DFT results

Ca2H3O6Sb (P6_3cm) / HSE06 / calculated least direct gap: 5.09 eV / calculated band gap with spin-orbit coupling: 5.02 eV
H3LiPd (P6/mmm) / r2SCAN / density: 4.16 g/cm³ / cohesive energy: 2.78 eV/atom / states at Fermi level: 0.079 per eV per atom
AlInLiP2 (R-3m) / r2SCAN / formation energy: -0.57 eV/atom
HgSnSr (P6_3mc) / phonons alone in PBEsol, at 300 K / mean free path of electrons at 300 K: 19.3 nm
LiRh2Ru2 (R-3m) / PBEsol / phonon-limited resistivity at 300 K along the best direction: 5.98 μΩ cm / ratio of the highest to the lowest resistivity by direction: 3.58 / phonon-limited resistivity at 77 K by Ziman's formula: 0.89 μΩ cm / rise of the phonon-limited resistivity with temperature at 300 K: 0.38 % per K / Drude lifetime of the electrons at 300 K: 13.7 fs / plasma energy in PBEsol: 6.75 eV
CuTe4Zr2 (Fd-3m) / r2SCAN / spin polarisation of the current, negative for the minority spin: 0.0 % / lowest plasma frequency of any direction: 2.70 eV / highest plasma frequency of any direction: 2.70 eV / resistivity times mean free path: 27.1 10⁻¹⁶ Ω m² / resistivity times mean free path, along the best axis: 27.1 10⁻¹⁶ Ω m² / resistivity times mean free path, along the worst axis: 27.1 10⁻¹⁶ Ω m²
CdAu2O4 (I41/a) / HSE06 / calculated band gap: 2.97 eV
RbNa2H2F (I-4m2) / the Bethe-Salpeter equation (on r²SCAN's bands) / binding energy of the lowest singlet exciton by the Bethe-Salpeter equation: 1.165 eV / height of the first bright exciton above the lowest singlet: 0.000 meV / height of the lowest singlet exciton above the lowest triplet: 641.7 meV